At the HSE06 level, the point defect Hf$_{\mathrm{Nb}}$ (site 1 of 2) in orthorhombic TiNb$_{3}$Mo$_{4}$ (space group Pmmm) (doped with 8.33% hafnium) shows a N(E) within ~0.4 eV of E$_{F}$ of 0.836 states/eV per atom.

At the rev-vdW-DF2 level, a freestanding sheet of trigonal Li$_{2}$H$_{6}$PtO$_{6}$ (space group P$\bar{3}$) (1 monolayer) shows an ionization energy of 4.96 eV.

According to PBEsol, the (100) surface plane of tetragonal ordered Mg$_{0.4}$Cd$_{0.6}$S (space group I$\bar{4}$m2) (slab thickness = 6.1 Å) has an ionization energy of 5.86 eV.

At the PBEsol+D3(BJ) level, the point defect Te$_{\mathrm{i}}$ (q = 0) in trigonal ordered CdS$_{0.5}$Te$_{0.5}$ (space group P3m1) (supercell of 36 atoms) shows a theoretical E$_{gap}$ (HOMO-LUMO) of 0.078 eV.

At the r²SCAN level, the (110) surface plane of monoclinic Mg$_{2}$Y$_{6}$C (space group C2/m) (slab thickness = 11.4 Å) shows an E$_{vac}$ − E$_{F}$ of 3.81 eV.

According to HISS+SOC, trigonal ordered LiBa$_{0.5}$Sr$_{0.5}$Sb (space group P$\bar{3}$m1) has a theoretical widest gap in the density of states around E$_{F}$ of 1.195 eV and a theoretical E$_{gap}$ (HOMO-LUMO) of 1.195 eV.

According to vdW-DF-cx, cubic BaSnO$_{3}$ has a theoretical widest gap in the density of states around E$_{F}$ of 0.819 eV and a theoretical E$_{gap}$ (HOMO-LUMO) of 0.819 eV. As measured, it has a band gap of 2.99 eV (cubic perovskite, single crystal, 297 K, indirect, optical transmission).

At the r²SCAN level, the (001) surface plane of tetragonal Fe$_{4}$Pd$_{4}$Ni (space group I4/mmm) (slab thickness = 5.4 Å) shows an E$_{vac}$ − E$_{F}$ of 4.41 eV.

At the r2SCAN+rVV10 level, the (101) surface plane of tetragonal NbCrN (space group P4/nmm) (slab thickness = 8.3 Å) shows a theoretical energy gap of 0.00 eV.

At the PBEsol level, orthorhombic ordered Mg$_{0.5}$Zn$_{0.5}$Se (space group Pmc2$_{1}$) shows a v$_{t}$ (polycrystal) of 2.127 km s⁻¹ and a Debye temperature (elastic) of 245.9 K.

According to v2-sregTM, orthorhombic MgLa$_{2}$O$_{4}$ (space group Cmce) has a theoretical energy gap of 3.36 eV.

According to CAM-B3LYP, the point defect N$_{\mathrm{O}}$ (next to 1 V) in tetragonal TaV$_{3}$O$_{10}$ (space group P$\bar{4}$m2) (doped with 5% nitrogen) has a theoretical widest gap in the density of states around E$_{F}$ of 5.189 eV, a theoretical E$_{gap}$ (HOMO-LUMO) of 5.189 eV, a net magnetic moment of the simulation cell (spin only) of 1 μ_B and a largest atomic spin magnetic moment of 0.653 μ_B.

According to PBEsol, the (010) surface plane of monoclinic Ti$_{2}$W (space group P2$_{1}$/m) (slab thickness = 11.2 Å) has a N(E) within ~0.2 eV of E$_{F}$ of 1.331 states/eV per atom.

At the HISS+SOC level, monoclinic BaTa$_{2}$O$_{6}$ (space group C2/m) shows a theoretical energy gap of 6.39 eV. Experimentally, BaTa2O6 (orthorhombic) has a band gap of 4.1 eV.

At the PBEsol level, RbK4CuSb2 (space group #166) shows a theoretical smallest valence-to-conduction band gap at the same k-point of 1.076 eV.

At the PBEsol level, the (11-20) surface of BaYPd2Ga2 (space group P-3m1) (4.5 Å film) shows an E$_{vac}$ − E$_{F}$ of 3.36 eV.

According to r²SCAN, the (110) surface plane of tetragonal PdAsO$_{4}$ (space group I4$_{1}$md) (slab thickness = 6.9 Å) has an avg. NN distance r$_{NN}$ of 1.829 Å, a film thickness (nucleus to nucleus) of 6.378 Å and a shortest interatomic distance d$_{min}$ of 1.721 Å.

According to HSE06, the point defect V$_{\mathrm{Al}}$ (q = 0) (next to 4 As) in orthorhombic In$_{3}$Al$_{3}$P$_{2}$As$_{4}$ (space group C222) (24-atom cell, chemical potentials of the pure elements) (remark: doubtful: it includes the strain energy of another functional's geometry) has an energy of formation of 4.78 eV.

According to r²SCAN, Hf4Ta3C7 (space group C2/m) has a heat of formation of -1.03 eV per atom.

According to HSE06, the (100) surface plane of tetragonal MgZr$_{2}$Sn (space group I4/mmm) (slab thickness = 4.3 Å) has a N(E) within ~0.2 eV of E$_{F}$ of 1.157 states/eV per atom.

At the HSE12+SOC level, the (110) surface of TiWCr2N2 (space group P4mm) (8.3 Å film) shows a N(E) within ~0.2 eV of E$_{F}$ of 0.237 states/eV per atom.

According to HSE06, orthorhombic LiCdTi$_{2}$Al$_{2}$Ga$_{2}$ (space group Fmm2) has a volume per atom of 16.0 Å³ per atom.

At the HSE06 level, the point defect V$_{\mathrm{Sc}}$ (q = 0) in cubic LiScTl$_{2}$F$_{6}$ (space group Fm$\bar{3}$m) (40-atom cell, chemical potentials of the pure elements) (remark: doubtful: it includes the strain energy of another functional's geometry) shows an energy of formation of 13.09 eV.

At the EAM (force field) level, orthorhombic Co$_{10}$Ni$_{3}$Pt$_{3}$ (space group Imm2) shows a compression modulus of 185 GPa.

According to PBEsol, the RaSnF6(11-20) surface (space group R-3) (7.6 Å thick layer) has an ionization energy of 9.24 eV.

According to r2SCAN+D3(BJ), a freestanding sheet of monoclinic ordered NbMoS$_{1.5}$Se$_{2.5}$ (space group Cm) (1 monolayer) (remark: doubtful) has an EA of 5.71 eV.

According to PET-OMAD-S (machine-learned potential), the point defect Hf$_{\mathrm{Sc}}$ in tetragonal LaScTiIr$_{2}$ (space group I$\bar{4}$m2) (1 of 5 replaced) has a substitutional energy of -0.04 eV.

According to r2SCAN+SOC, the point defect W$_{\mathrm{Ta}}$ in tetragonal ordered Ta$_{0.5}$Nb$_{0.5}$Mo (space group P4/mmm) (1 of 8 replaced) has a substitutional energy of 0.25 eV.

According to PBEsol, W substituting for Nb in NbV2 (space group Fd-3m) (1 in 8) has a N(E) within ~0.4 eV of E$_{F}$ of 1.179 states/eV per atom.

At the PBEsol+DMFT level, cubic perovskite CsMnCl$_{3}$ shows a highest long-lived on-site d-electron moment in the paramagnetic (PM) phase of 4.864 μ_B and a max. instantaneous d moment of 4.877 μ_B.

According to MS1, a neutral Ge-on-Sn antisite (site 3 of 6) in Sn6Ge7Si3 (space group Pm) (32-atom cell, from the pure elements) (remark: doubtful: it includes the strain energy of another functional's geometry) has an energy of formation of -0.31 eV.

At the MS-B86bl level, the point defect Ti$_{\mathrm{V}}$ (9-fold site) in tetragonal V$_{3}$Al (space group P4/mmm) (1 of 24 replaced) shows a N(E) within ~0.4 eV of E$_{F}$ of 0.840 states/eV per atom.